With LAK, we obtain for NiCu$_{2}$ [P$\bar{3}$m1] an average DOS within approximately ±0.2 eV of the Fermi level of 0.601 states/eV per atom and an average band velocity magnitude at E$_{F}$ of 4.820 10⁵ m/s.

With DFT-LDA, we obtain for Zr3AlO [Cmcm] (+0.5% biaxial strain in the (001) plane) an average DOS within approximately ±0.2 eV of the Fermi level of 0.582 states/eV per atom.

Calculations on ScCu [Pm-3m] (on the lattice of ScAg) with DFT-LDA yield an average DOS within approximately ±0.2 eV of the Fermi level of 0.815 states/eV per atom and an average band velocity magnitude at E$_{F}$ of 4.250 10⁵ m/s.

With GGA-PBEsol, we obtain for VSi$_{3}$C$_{4}$ [R3m] (on the lattice of NbSi3C4) an average DOS within approximately ±0.2 eV of the Fermi level of 0.269 states/eV per atom, a spin polarization around the Fermi energy of 3.17 % and a highest spin magnetic moment among all atomic sites of 0.663 μB.

With HSE, we obtain for AlAsS$_{2}$ [P2/c] (at 1.5 GPa) an average DOS within approximately ±0.2 eV of the Fermi level of 0.115 states/eV per atom.

Calculations on BaTiSe3 [P63/mmc] (-1% uniaxial strain along [0001]) with GGA-PBEsol (remark: doubtful) yield an average DOS within approximately ±0.2 eV of the Fermi level of 0.380 states/eV per atom.

Calculations on Ti3VCo4 [P4/mmm] with r²SCAN yield an average DOS within approximately ±0.2 eV of the Fermi level of 0.573 states/eV per atom, a spin polarization around the Fermi energy of 65.16 % and a highest spin magnetic moment among all atomic sites of 1.386 μB.

With LDA (VWN), we obtain for Nb$_{3}$C$_{2}$N [Immm] an average DOS within approximately ±0.2 eV of the Fermi level of 0.382 states/eV per atom.

Calculations on HfZrVSe$_{6}$ [R3] with SCAN+rVV10 yield an average DOS within approximately ±0.2 eV of the Fermi level of 0.504 states/eV per atom, a spin polarization around the Fermi energy of 73.86 % and a highest spin magnetic moment among all atomic sites of 1.537 μB.

With r²SCAN, we obtain for TiCo$_{8}$ [I4/mmm] (remark: doubtful) an average DOS within approximately ±0.2 eV of the Fermi level of 0.776 states/eV per atom, a spin polarization around the Fermi energy of -70.27 % and a highest spin magnetic moment among all atomic sites of 1.692 μB.

Calculations on Hf$_{2}$Sn [I4/mmm] (+3% biaxial strain in the (001) plane, other dimensions held) with HSE (remark: doubtful: the average over energy may be far from the value at the Fermi level itself, and can even change the other way) yield an average DOS within approximately ±0.2 eV of the Fermi level of 0.310 states/eV per atom.

Calculations on LiRhNiGa [F$\bar{4}$3m] with DFT-LDA yield an average DOS within approximately ±0.2 eV of the Fermi level of 0.333 states/eV per atom, an average band velocity magnitude at E$_{F}$ of 5.996 10⁵ m/s, a VRH shear modulus G of 76.01 GPa, a modulus of elasticity (Hill average) of 198.6 GPa, an elastic constant C$_{11}$ of 240.0 GPa and an elastic constant C$_{12}$ of 136.4 GPa.

Calculations on SnTe$_{2}$ (tin ditelluride) [P6$_{3}$mc] with r2SCAN+rVV10 yield an average DOS within approximately ±0.2 eV of the Fermi level of 0.347 states/eV per atom.

Calculations on V$_{5}$W$_{2}$ [R$\bar{3}$m] with r2SCAN+SOC yield an average DOS within approximately ±0.2 eV of the Fermi level of 1.210 states/eV per atom.

Calculations on Ru$_{4}$PtNi [P3m1] with GGA-PBEsol yield an average DOS within approximately ±0.2 eV of the Fermi level of 0.997 states/eV per atom.

Calculations on SrFeSn$_{2}$Ge [I4mm] with r²SCAN yield an average DOS within approximately ±0.2 eV of the Fermi level of 0.563 states/eV per atom, a spin polarization around the Fermi energy of -43.91 %, a VRH shear modulus G of 23.69 GPa, a modulus of elasticity (Hill average) of 62.10 GPa, an elastic constant C$_{11}$ of 88.83 GPa and an elastic constant C$_{12}$ of 37.77 GPa.

Calculations on cubic trivanadium silicide (+1.5% shear strain between [110] and [001]) with r²SCAN yield an average DOS within approximately ±0.2 eV of the Fermi level of 1.422 states/eV per atom, a strain energy E$_{s}$ of 0.445 meV atom⁻¹ and a shear stress component of 0.921 GPa.

Calculations on USn [P6$_{3}$/mmc] with HSE yield an average DOS within approximately ±0.2 eV of the Fermi level of 0.505 states/eV per atom, a spin polarization around the Fermi energy of -16.14 % and a highest spin magnetic moment among all atomic sites of 2.585 μB.

With GGA-PBEsol, we obtain for NbMo$_{2}$Pt$_{2}$Al$_{4}$ [C222] (at 4 GPa) an average DOS within approximately ±0.2 eV of the Fermi level of 0.791 states/eV per atom.

Calculations on Pt3Rh3Al2 [Pmmm] (on the lattice of Pt3Cu3Al2) with GGA-PBEsol yield an average DOS within approximately ±0.2 eV of the Fermi level of 0.782 states/eV per atom.

Calculations on cubic Laves phase ZrCo$_{2}$ with r2SCAN+rVV10 yield an average DOS within approximately ±0.2 eV of the Fermi level of 1.205 states/eV per atom.

With r²SCAN, we obtain for Fe$_{2}$YO [Imma] (-1.5% uniaxial strain along [010]) an average DOS within approximately ±0.2 eV of the Fermi level of 0.635 states/eV per atom, a spin polarization around the Fermi energy of 21.46 % and a highest spin magnetic moment among all atomic sites of 2.182 μB.

With SOGGA, we obtain for Sc$_{4}$AsSb$_{2}$Bi [P2/m] (at 0.5 GPa) an average DOS within approximately ±0.2 eV of the Fermi level of 0.194 states/eV per atom.

Calculations on NbCoSe$_{2}$ [P$\bar{4}$m2] (+1.2% biaxial strain in the (001) plane) with vdW-DF-cx yield an average DOS within approximately ±0.2 eV of the Fermi level of 0.761 states/eV per atom, an average band velocity magnitude at E$_{F}$ of 1.643 10⁵ m/s, a spin polarization around the Fermi energy of -3.21 %, a highest spin magnetic moment among all atomic sites of 0.430 μB, a strain energy E$_{s}$ of 3.117 meV atom⁻¹ and a half-trace of the in-plane stress tensor (compression negative) of 1.905 GPa.